Simulation summary

At the r²SCAN level, ordered NiSe₀.₅S₀.₅ [P6̄m2] shows a largest atomic magnetic moment of 1.25 Bohr magnetons and a spontaneous magnetization of 0.00 T.